Crystal	Symmetry	System	Functional	Remark	Result
sodium ferrite	P41212, No. 92	manganese substituting for iron (Mn_Fe), 1 in 8	r²SCAN	-	total spin magnetic moment of the cell 1 Bohr magnetons; maximum spin magnetic moment on a single atom 3.818 Bohr magnetons
Ge2CO2	I-4m2, No. 119	neutral germanium-site vacancy (V_Ge), 25-atom cell	LDA	-	total spin magnetic moment of the cell 2 Bohr magnetons; maximum spin magnetic moment on a single atom 0.521 Bohr magnetons
TiHfPb2O6	P4mm, No. 99	indium substituting for lead (In_Pb), 1 in 6	GGA-PBE	-	total spin magnetic moment of the cell 1 Bohr magnetons
SnNaN	P63mc, No. 186	antimony substituting for tin (Sb_Sn), 25% Sb	r²SCAN+D3(BJ)	doubtful	total spin magnetic moment of the cell 0.111 Bohr magnetons; maximum spin magnetic moment on a single atom 0.025 Bohr magnetons
In3ScY2N6	C2, No. 5	carbon substituting for nitrogen (C_N) (site 3 of 3), 5.56% C	WC	doubtful	total spin magnetic moment of the cell 0.172 Bohr magnetons; maximum spin magnetic moment on a single atom 0.101 Bohr magnetons
yttrium orthoaluminate	R-3c, No. 167	nitrogen substituting for oxygen (N_O), 16.7% N	GGA-PBEsol	-	total spin magnetic moment of the cell 1 Bohr magnetons; maximum spin magnetic moment on a single atom 0.682 Bohr magnetons
SnZn4SiO8	I-4, No. 82	neutral zinc-site vacancy (V_Zn), 28-atom cell	GGA-PBEsol	-	total spin magnetic moment of the cell 2 Bohr magnetons; maximum spin magnetic moment on a single atom 0.260 Bohr magnetons
AlGa2InAs4	P-4m2, No. 115	titanium substituting for indium (Ti_In), 1 in 4	GGA-PBEsol	-	total spin magnetic moment of the cell 0.939 Bohr magnetons; maximum spin magnetic moment on a single atom 0.652 Bohr magnetons
willemite-II Si3N4	I-43d	Al substituting for Si, 16.7% Al	rSCAN	-	total spin magnetic moment of the cell 1 Bohr magnetons; maximum spin magnetic moment on a single atom 0.112 Bohr magnetons
MgTiO3	-	neutral Ti-on-Mg antisite in a sheet, 30-atom cell	WC	-	total spin magnetic moment of the cell 2 Bohr magnetons; maximum spin magnetic moment on a single atom 0.704 Bohr magnetons
ordered Ga0.5Al1.5O3	R3, No. 146	neutral aluminum-site vacancy (V_Al) (site 3 of 3), 40-atom cell	revTPSS	-	total spin magnetic moment of the cell 3 Bohr magnetons; maximum spin magnetic moment on a single atom 0.365 Bohr magnetons
ordered MoS0.25Se1.75	Pm, No. 6	antimony substituting for selenium (Sb_Se) (site 5 of 7), 1 in 14	PBE+D2	doubtful: the moment doesn't fit the electron count, so bands are partly filled on this k-mesh	total spin magnetic moment of the cell 0.873 Bohr magnetons; maximum spin magnetic moment on a single atom 0.088 Bohr magnetons
Al4P2AsSb	R3m, No. 160	germanium substituting for antimony (Ge_Sb), 1 in 4	LDA	doubtful: the moment doesn't fit the electron count, so bands are partly filled on this k-mesh	total spin magnetic moment of the cell 0.555 Bohr magnetons; maximum spin magnetic moment on a single atom 0.145 Bohr magnetons
GaAl3N4	P-43m	Si substituting for N, 1 in 16	LDA	-	total spin magnetic moment of the cell 1 Bohr magnetons; maximum spin magnetic moment on a single atom 0.195 Bohr magnetons
AgP2BiSe6	-	neutral P-on-Se antisite (3-fold site) in a sheet, 30-atom cell	HSE06	doubtful	total spin magnetic moment of the cell 1 Bohr magnetons
GeSi2N4	Pm, No. 6	carbon substituting for nitrogen (C_N) (site 3 of 8), 1 in 16	GGA-PBEsol	-	total spin magnetic moment of the cell 1 Bohr magnetons; maximum spin magnetic moment on a single atom 0.360 Bohr magnetons
silica	P1, No. 1	phosphorus substituting for oxygen (P_O) (site 6 of 8), 1 in 16	r²SCAN	-	total spin magnetic moment of the cell 1 Bohr magnetons; maximum spin magnetic moment on a single atom 0.383 Bohr magnetons
ordered W0.5Mo0.5Se2	Pmmn, No. 59	bismuth substituting for selenium (Bi_Se) (next to 2 Mo and 1 W), 6.25% Bi	r²SCAN+D3(BJ)	-	total spin magnetic moment of the cell 1 Bohr magnetons; maximum spin magnetic moment on a single atom 0.133 Bohr magnetons
ordered Ge1.5Si1.5N4	Imm2, No. 44	gallium substituting for germanium (Ga_Ge) (6-fold site), 1 in 6	r²SCAN	doubtful	total spin magnetic moment of the cell 0.459 Bohr magnetons; maximum spin magnetic moment on a single atom 0.079 Bohr magnetons
pyrite-type magnesium ditelluride	-	arsenic substituting for tellurium (As_Te), 1 in 16	r²SCAN	doubtful	total spin magnetic moment of the cell 0.394 Bohr magnetons; maximum spin magnetic moment on a single atom 0.080 Bohr magnetons
indium(I) tetrafluoroborate	Pnma, No. 62	neutral fluorine-site vacancy (V_F) (site 2 of 3), 24-atom cell	revTPSS	-	total spin magnetic moment of the cell 1 Bohr magnetons; maximum spin magnetic moment on a single atom 0.209 Bohr magnetons
Ti2ZrSr3O9	P-3, No. 147	niobium substituting for titanium (Nb_Ti), 1 in 6	PW91	doubtful	total spin magnetic moment of the cell 0.007 Bohr magnetons; maximum spin magnetic moment on a single atom 0.001 Bohr magnetons
Y3SiF5	P-62m, No. 189	neutral fluorine-site vacancy (V_F) (3-fold site), 27-atom cell	GGA-PBE	doubtful	total spin magnetic moment of the cell 0.333 Bohr magnetons; maximum spin magnetic moment on a single atom 0.031 Bohr magnetons
hexagonal Na3Sb	P63/mmc	Mg substituting for Na (11-fold site), 1 in 18	PW91	doubtful	total spin magnetic moment of the cell 0.000 Bohr magnetons; maximum spin magnetic moment on a single atom 0.000 Bohr magnetons